Computed values

Hf2S3 in C2/m, monoclinic, interstitial He atom by DFT (r2SCAN) (remark: in a cell of 20 atoms) => binding energy of one added He atom -0.55 eV, volume that one added He atom takes up 4.4 Å³
Lu7InW8O32 in C2, monoclinic by r2SCAN+U => bulk modulus 168 GPa
Li7Nb12O24 in P-1, triclinic by DFT (r2SCAN) (remark: the magnetic order is undecided) => largest atomic moment 0.17 μB, magnetisation 0.06 T, size of the spin polarisation at Fermi level 27 %
BaAg2SnS4 in I222 by DFT (r2SCAN) => energy of the cheapest swap of two unlike atoms 1.19 eV
Sr2Bi2Se5 in P-3m1, trigonal by vdW-DF-cx => volume 29.1 Å³/atom
CsTi2OTe2 in P4/mmm by r2SCAN+rVV10 => magnetic moment 0.00 μB/atom
Mg2CdSe3 in Cc, monoclinic by the study of doping limits (r2SCAN+rVV10, against HSE06's band edges) => p-type doping limit above the valence-band top 0.25 eV, n-type doping limit below the conduction-band bottom -0.30 eV, higher doping limit 0.25 eV
Ag2CdSnTeSe3 in Cm, monoclinic by hybrid DFT (HSE06) => theoretical least direct gap 0.58 eV, theoretical band gap with spin-orbit coupling 0.50 eV
Mg2TeSe in R3m, Li on Mg's site by r2SCAN+rVV10, against HSE06's band edges => defect's deepest level, from the nearer band edge 0.80 eV, defect's acceptor level, above the valence-band top 0.80 eV, defect's classical barrier to capture 0.95 eV, peak energy of the acceptor's emission 1.35 eV
MgAl2SnN4 in I-42m, tetragonal by DFT (r2SCAN) => binding energy of a hydrogen-like donor 50.4 meV, orbital radius of a hydrogen-like donor 16.2 Å, static permittivity that screens a point charge 8.8
HfSe3 in P2_1/m, monoclinic, scheme: MBD-FI, parts: layers by HSE06+TS (on r2SCAN+D4's structures) => exfoliation energy in HSE06+TS 24.7 meV/Å²
HgZn15Si8O40 in P1, triclinic by DFT (r2SCAN) => density 3.86 g/cm³, energy above competing phases 121 meV/atom, cohesive energy 4.53 eV/atom
Hf5Ga2C3 in R-3m, rhombohedral by DFT (r2SCAN) => elongation of the equilibrium shape 1.13, flatness of the equilibrium shape 1, share of the equilibrium shape on its main form of face 41.9 %, mean surface energy of the equilibrium shape 2.13 J/m², formation energy of a 5 nm particle -0.637 eV per atom, sphericity of the equilibrium shape 0.91
Hf2Ni3Si in R-3m, rhombohedral, (01-15) slab, nonmagnetic calculation by DFT (r2SCAN) => work function 3.99 eV
LiTiVO4 in Imma, orthorhombic, (013) slab by r2SCAN+U+rVV10 (remark: may be polar) => surface energy 1.44 J/m2
Al2CS in I-42d, tetragonal, Na-on-Al substitution by the study of a defect (r2SCAN, against HSE06's band edges) => defect's formation energy in mid-gap, under the growth that favours it 4.21 eV
Ag8GaAl2 in C2/m by DFT (r2SCAN) => density 8.91 g/cm³, energy above competing phases 38 meV/atom, cohesive energy 3.02 eV/atom, states at Fermi level 0.28 per eV per atom
TlPdSe in C2/m, monoclinic by DFT (r2SCAN) => volume 25.2 Å³/atom
Ag2GeTe3 in Imm2, orthorhombic by r2SCAN+rVV10 => shear modulus 13 GPa, Young's modulus 35 GPa
CaFe3Ti4O12 in Im-3, cubic, neutral missing Ti atom by r2SCAN+U => change of the net moment by a vacancy 4 μB
AgHg2BS4 in Pmn21, (100) surface by r2SCAN+rVV10 => surface energy 0.36 J/m2
Sn8MoO12(SO4)7 in C2 by r2SCANh => magnetic moment 0.00 μB/atom
Tb2Ir5P2 in P4/mmm by DFT (r2SCAN) => volume 16.1 Å³/atom
AgCr(SO4)2 in C2/m, monoclinic by r2SCAN+rVV10 => shear modulus 32 GPa, Young's modulus 83 GPa